RPBE//rev-vdW-DF2 run on *BHF2 → *BF2 + *H over Mo(321) finished: barrier height from the adsorbed reactant to the transition state = 0.01 eV, saddle-point energy with respect to the gaseous reactant = -0.51 eV
rev-vdW-DF2 run on scission of surface-bound CH3C(C)CH into surface-bound CH3CC and CH on Ru(10-11) (remark: this method missed its lab check) finished: barrier height from the adsorbed reactant to the transition state = 0.59 eV
r2SCAN+rVV10//rev-vdW-DF2 run on CH3CCH2* → CH3CCH* + H* on C49 TiSi2(021) (Si-terminated, a < c < b setting) (remark: the same calculation in rev-vdW-DF2 missed its lab check) finished: barrier height from the adsorbed reactant to the transition state = 0.56 eV
RPBE//rev-vdW-DF2 run on the reaction SiCl3* → SiCl2* + Cl* on Si-terminated NiSi2(111) finished: barrier height from the adsorbed reactant to the transition state = 1.05 eV
rev-vdW-DF2 run on the reaction W((CH3)3CN)(N(CH3)2)* → W(N(CH3)2)* + (CH3)3CN* on Si-terminated tetragonal WSi2(112) (remark: this method missed its lab check) finished: barrier height from the adsorbed reactant to the transition state = 1.60 eV
r2SCAN+rVV10//rev-vdW-DF2 run on the reaction BH2Cl* → BH2* + Cl* on Rh(111) (remark: the same calculation in rev-vdW-DF2 missed its lab check; the slab's lower magnetic state isn't used) finished: barrier height from the adsorbed reactant to the transition state = 0.45 eV, saddle-point energy with respect to the gaseous reactant = -2.24 eV
r2SCAN+rVV10//rev-vdW-DF2 run on elementary step Al(C2H5)F* + * → AlF* + C2H5* on Al-terminated Al3Ti(110) (remark: the same calculation in rev-vdW-DF2 missed its lab check; the top lies below the separated reactants or products) finished: barrier height from the adsorbed reactant to the transition state = 0.53 eV
optB88-vdW//rev-vdW-DF2 run on TaN(10-11) surface reaction Ta(NH3)F4* → Ta(NH3)F3* + F* (ε phase, N-terminated slab) (remark: the same calculation in rev-vdW-DF2 missed its lab check; the barrier may be too low, as DFT didn't follow the whole path) finished: barrier height from the adsorbed reactant to the transition state = 0.23 eV
r2SCAN+rVV10//rev-vdW-DF2 run on the reaction CCCC* → CCC* + C* on Ni/Si-terminated NiSi(111) (remark: the same calculation in rev-vdW-DF2 missed its lab check; the saddle has no imaginary mode on a rigid slab; the surface itself rearranges; the barrier may be too low, as DFT didn't follow the whole path; the barrier may be far too high, as the path may not begin at the reactant's lowest pose) finished: barrier height from the adsorbed reactant to the transition state = 1.61 eV
rev-vdW-DF2 run on the reaction SiH4* → SiH3* + H* on Si-terminated Mo3Si(110) (remark: this method missed its lab check) finished: barrier height from the adsorbed reactant to the transition state = 0.20 eV, saddle-point energy with respect to the gaseous reactant = -1.19 eV
optB88-vdW//rev-vdW-DF2 run on the reaction CH3C(CH2)NCCH3* → CH3CNC(CH2)CH2* + H* on Al-terminated θ-CuAl2(001) (remark: the same calculation in rev-vdW-DF2 missed its lab check) finished: barrier height from the adsorbed reactant to the transition state = 1.18 eV
r2SCAN+rVV10//rev-vdW-DF2 run on surface reaction AlH(CH3)2Cl(a) → AlH(CH3)Cl(a) + CH3(a) over Al-terminated TiAl(110) (γ phase) (remark: the same calculation in rev-vdW-DF2 missed its lab check; a bond is so stretched that an adsorbate may be little more than its pieces; a lower path, on which other bonds change too, may exist; the slab's lower magnetic state isn't used; further bonds break past the saddle) finished: barrier height from the adsorbed reactant to the transition state = 0.38 eV
optB88-vdW//rev-vdW-DF2 run on SiH2OC(CH3)(CHC(CH3)(O))* → acac* + SiH2* on Ni(111), acac: acetylacetonate (remark: the same calculation in rev-vdW-DF2 missed its lab check; the saddle has no imaginary mode on a rigid slab) finished: barrier height from the adsorbed reactant to the transition state = 0.62 eV
optB88-vdW//rev-vdW-DF2 run on the reaction SiCl* → Cl* + Si* on Si-terminated tetragonal MoSi2(112) (remark: the same calculation in rev-vdW-DF2 missed its lab check; the surface itself rearranges; the saddle has no imaginary mode on a rigid slab; the saddle is mainly another motion than the bond's breaking) finished: barrier height from the adsorbed reactant to the transition state = 0.23 eV
optB88-vdW//rev-vdW-DF2 run on reaction Sc(CH3CH(CH2)CH3)Cp2* → Sc(CH3C(CH2)CH3)Cp2* + H* on Al/Sc-terminated Al3Sc(111) (remark: the same calculation in rev-vdW-DF2 missed its lab check; a pose with a barely broken bond is lower) finished: barrier height from the adsorbed reactant to the transition state = 0.56 eV
rev-vdW-DF2 run on C4* (star) → CCC* + C* on TaSi2(10-12) (Si-terminated), star-C4: three bare carbon atoms around a fourth (remark: this method missed its lab check; the surface itself rearranges) finished: barrier height from the adsorbed reactant to the transition state = 0.89 eV
r2SCAN+rVV10//rev-vdW-DF2 run on decomposition of adsorbed Ti(C6H6)(NH3) to adsorbed Ti(C6H6) and adsorbed NH3 on N/Ti-terminated TiN(100) (remark: the same calculation in rev-vdW-DF2 missed its lab check; the saddle has no imaginary mode on a rigid slab) finished: barrier height from the adsorbed reactant to the transition state = 0.26 eV
RPBE//rev-vdW-DF2 run on reaction Si(CH3)3(OC(CF3)(CHC(CF3)(O)))* → hfac* + Si(CH3)3* on Cu(111), hfac: hexafluoroacetylacetonate (remark: the reactant is unbound in this method, so this means little) finished: barrier height from the adsorbed reactant to the transition state = 1.62 eV
optB88-vdW//rev-vdW-DF2 run on decomposition of adsorbed SiI2OCH(CH2N(CH3)2)(CH3) to adsorbed dmap and SiI2 on Ni-terminated δ-phase Ni2Si(100) (lattice parameters b < a < c), dmap: 1-dimethylamino-2-propoxide (remark: the same calculation in rev-vdW-DF2 missed its lab check; a lower path, on which other bonds change too, may exist) finished: barrier height from the adsorbed reactant to the transition state = 1.24 eV
RPBE//rev-vdW-DF2 run on the reaction cyclo[C(CHC)CHCHCHCH]* → CHCHCHCHCCHC* on Ir(111) finished: barrier height from the adsorbed reactant to the transition state = 1.26 eV
rev-vdW-DF2 run on surface reaction RhCl(PF3)(a) → RhCl(a) + PF3(a) on Si-terminated MnP-structured RhSi(011) (axes b < a < c) (remark: this method missed its lab check; a much lower path may exist) finished: barrier height from the adsorbed reactant to the transition state = 1.49 eV
RPBE//rev-vdW-DF2 run on C4* (star) → CCC* + C* on NbSi2(10-12) (Si-terminated), star-C4: three bare carbon atoms around a fourth (remark: the surface itself rearranges) finished: barrier height from the adsorbed reactant to the transition state = 0.92 eV
optB88-vdW//rev-vdW-DF2 run on the reaction CH3CH(CH3)C(CH3)CH3* → CH3C(CH3)C(CH3)CH3* + H* on Ru/Si-terminated CsCl-type RuSi(110) (remark: the same calculation in rev-vdW-DF2 missed its lab check) finished: barrier height from the adsorbed reactant to the transition state = 0.44 eV
r2SCAN+rVV10//rev-vdW-DF2 run on dissociation of adsorbed Al(N(CH3)2)Cl into adsorbed AlCl and N(CH3)2 on Al-terminated RuAl(100) (remark: the same calculation in rev-vdW-DF2 missed its lab check) finished: barrier height from the adsorbed reactant to the transition state = 1.39 eV
optB88-vdW//rev-vdW-DF2 run on dissociation of adsorbed CHNH into adsorbed CNH and H on Mo/N-terminated β-Mo2N(001) (remark: the same calculation in rev-vdW-DF2 missed its lab check) finished: barrier height from the adsorbed reactant to the transition state = 0.65 eV
rev-vdW-DF2 run on reaction Ta((CH3)3CN)(CH3NCH2)(N(CH3)2)2* → Ta((CH3)3CN)(N(CH3)2)2* + CH3NCH2* on Al-terminated Al3Ta(110) (remark: this method missed its lab check; the saddle has no imaginary mode on a rigid slab) finished: barrier height from the adsorbed reactant to the transition state = 1.16 eV
optB88-vdW//rev-vdW-DF2 run on elementary step SiBrCl3* → SiCl3* + Br* on the Si-terminated (210) surface of TiSi (cell with b < c < a) (remark: the same calculation in rev-vdW-DF2 missed its lab check) finished: barrier height from the adsorbed reactant to the transition state = 0.29 eV, saddle-point energy with respect to the gaseous reactant = -0.47 eV
optB88-vdW//rev-vdW-DF2 run on reaction Co(tmeda)Cl2* → CoCl2* + tmeda* on Co(0001), tmeda: tetramethylethylenediamine (remark: the same calculation in rev-vdW-DF2 missed its lab check; a bond is so stretched that an adsorbate may be little more than its pieces; a lower path, on which other bonds change too, may exist; the barrier may be far too high, as the path may not begin at the reactant's lowest pose; it probably has a faster way to split; only an estimate, as no saddle converged) finished: barrier height from the adsorbed reactant to the transition state = 1.89 eV
RPBE//rev-vdW-DF2 run on *CH2NH → *CHNH + *H over W(110) finished: barrier height from the adsorbed reactant to the transition state = 0.32 eV, saddle-point energy with respect to the gaseous reactant = -1.63 eV
r2SCAN+rVV10//rev-vdW-DF2 run on reaction SiCH3* → CH3* + Si* on Si-terminated PtSi(011) (axes b < a < c) (remark: the same calculation in rev-vdW-DF2 missed its lab check) finished: barrier height from the adsorbed reactant to the transition state = 1.53 eV